Computed values

Task: estimate the GGA-PBEsol result for KNaFeF<sub>4</sub> (I4mm) ([001] axis strained by +2%, remaining dimensions unchanged).
Answer: avg. NN distance r<sub>NN</sub> 2.144 angstrom, shortest K–neighbor distance in the first coordination shell 2.473 angstrom and d<sub>max</sub> from K to its first coordination shell 2.934 angstrom

Task: estimate the GGA-PBE result for Zn3P2O8 (C2/c) (+2.4% uniaxial strain along [010], other dimensions held).
Answer: avg. NN distance r<sub>NN</sub> 1.640 angstrom, shortest Zn–neighbor distance in the first coordination shell 1.930 angstrom and d<sub>max</sub> from Zn to its first coordination shell 2.039 angstrom

Task: estimate the GGA-PBE result for SnO<sub>2</sub> (I4<sub>1</sub>/amd) (keeping the TiO<sub>2</sub> lattice).
Answer: avg. NN distance r<sub>NN</sub> 1.940 angstrom and ⟨d⟩ from the Sn site to its 6 NNs 1.974 angstrom

Task: estimate the GGA-PBE result for EuCo<sub>2</sub>Si<sub>2</sub> (I4/mmm) (-3% biaxial strain parallel to (001), zero out-of-plane strain).
Answer: avg. NN distance r<sub>NN</sub> 2.393 angstrom, shortest Si–neighbor distance in the first coordination shell 2.243 angstrom and d<sub>max</sub> from Si to its first coordination shell 2.243 angstrom

Task: estimate the r2SCAN meta-GGA result for Ti<sub>2</sub>TaNbN<sub>4</sub> (R3m) (+1.6% biaxial strain parallel to (0001), zero out-of-plane strain).
Answer: avg. NN distance r<sub>NN</sub> 2.164 angstrom, shortest Ta–neighbor distance in the first coordination shell 2.186 angstrom and d<sub>max</sub> from Ta to its first coordination shell 2.203 angstrom

Task: estimate the GGA-PBE result for Fe<sub>5</sub>CoS<sub>6</sub> (P-3m1) (keeping the Fe<sub>5</sub>CoSe<sub>6</sub> lattice).
Answer: avg. NN distance r<sub>NN</sub> 2.496 angstrom and ⟨d⟩ from the S site to its 6 NNs 2.538 angstrom

Q: What does GGA-PBEsol give for HfSiO<sub>4</sub> (P2<sub>1</sub>) (-3% biaxial strain parallel to (001), zero out-of-plane strain)?
A: The avg. NN distance r<sub>NN</sub> is 1.723 angstrom, the shortest Hf–neighbor distance in the first coordination shell is 1.919 angstrom and the d<sub>max</sub> from Hf to its first coordination shell is 1.947 angstrom.

Task: estimate the GGA-PBEsol result for CrVCN (Pm) (on the lattice of CrHfCN) (remark: doubtful).
Answer: avg. NN distance r<sub>NN</sub> 2.010 angstrom and ⟨d⟩ from the V site to its 6 NNs 2.166 angstrom

Q: What does rev-vdW-DF2 give for a 2D slab of GeBiSbS<sub>4</sub> (ε<sub>yy</sub> = +4%, other strain components zero, y in-plane and ⊥ shortest lattice vector)?
A: The avg. NN distance r<sub>NN</sub> is 2.677 angstrom, the height difference Δz between the highest and lowest atoms is 9.901 angstrom, the shortest S–neighbor distance in the first coordination shell is 2.515 angstrom and the d<sub>max</sub> from S to its first coordination shell is 3.170 angstrom.

Task: estimate the GGA-PBEsol result for GaB<sub>12</sub>C<sub>2</sub> (R-3m) ([0001] axis strained by +2.4%, remaining dimensions unchanged).
Answer: avg. NN distance r<sub>NN</sub> 1.700 angstrom, shortest B–neighbor distance in the first coordination shell 1.584 angstrom and d<sub>max</sub> from B to its first coordination shell 1.894 angstrom

Q: What does GGA-PBE give for InAlPSb (R3m) (keeping the InGaPSb lattice)?
A: The avg. NN distance r<sub>NN</sub> is 2.598 angstrom and the ⟨d⟩ from the Al site to its 4 NNs is 2.588 angstrom.

Q: What does GGA-PBE give for Al<sub>3</sub>As<sub>2</sub>Sb (I-4m2) (keeping the Ga<sub>3</sub>As<sub>2</sub>Sb lattice)?
A: The avg. NN distance r<sub>NN</sub> is 2.542 angstrom and the ⟨d⟩ from the Al site to its 4 NNs is 2.565 angstrom.

Q: What does PBE+D3(BJ) give for Ga<sub>3</sub>SeS<sub>2</sub> (C2/m) (+1.6% biaxial strain parallel to (010), zero out-of-plane strain)?
A: The avg. NN distance r<sub>NN</sub> is 2.380 angstrom, the shortest S–neighbor distance in the first coordination shell is 2.361 angstrom and the d<sub>max</sub> from S to its first coordination shell is 2.367 angstrom.

Task: estimate the GGA-PBEsol result for Cs<sub>2</sub>AgAsCl<sub>6</sub> (P4/mmm) (keeping the Cs<sub>2</sub>AgSbCl<sub>6</sub> lattice).
Answer: avg. NN distance r<sub>NN</sub> 2.770 angstrom and ⟨d⟩ from the As site to its 6 NNs 2.570 angstrom

Q: What does GGA-PBEsol give for ordered Ge<sub>0.5</sub>Si<sub>2.5</sub>N<sub>4</sub> (Pm) (+2% biaxial strain parallel to (001), zero out-of-plane strain)?
A: The avg. NN distance r<sub>NN</sub> is 1.760 angstrom, the shortest Ge–neighbor distance in the first coordination shell is 1.821 angstrom and the d<sub>max</sub> from Ge to its first coordination shell is 1.857 angstrom.

Task: estimate the GGA-PBE result for a 2D slab of PbO.
Answer: avg. NN distance r<sub>NN</sub> 2.344 angstrom and height difference Δz between the highest and lowest atoms 2.397 angstrom